First-principles data

* OH-terminated a-HfO₂ (6.7 groups/nm²) with WCl₅ dissociatively chemisorbed as WCl₄* + Cl*, reaction WCl4* + H2 → WHCl3* + HCl, at a gas pressure of 10 Pa, in a 1.19 nm² simulation cell: transition-state theory on rev-vdW-DF2//r2SCAN+rVV10 (remark: not checked against measurements; one patch of a glass that a learned potential made) Arrhenius activation energy of the reaction from the adsorbed state (250 °C) 1.15 eV, log10 of the rate constant of the reaction from the adsorbed state in s⁻¹ (250 °C) -0.4, log10 of the reverse rate constant in s⁻¹ (250 °C) 10.0, Arrhenius activation energy of desorption of the gaseous product (250 °C) 0.34 eV, log10 of the rate constant of desorption of the gaseous product in s⁻¹ (250 °C) 11.7, log10 of the reaction probability per collision (250 °C) -14.2
* clean TiN(100), reaction [C5H7O2]* + Ru(cymene)(chd) → [C5H7O2]Ru(cymene)* + chd (Ru(cymene)(chd) = (1,3-cyclohexadiene)(p-cymene)ruthenium) at a full inhibitor layer of acetylacetone (enol) (bound by Hacac → C5H7O2* + ½ H2; 3.4 per nm²), less one molecule per cell,, at a gas pressure of 10 Pa, in a 1.78 nm² simulation cell: transition-state theory on optB88-vdW//r2SCAN+rVV10 (remark: not checked against measurements; a higher saddle may lie on the way; from a constrained structure, not a true saddle; its electronic state is in doubt; with estimated vibrations) Arrhenius activation energy of the reaction from the adsorbed state (250 °C) 2.73 eV, log10 of the rate constant of the reaction from the adsorbed state in s⁻¹ (250 °C) -13.7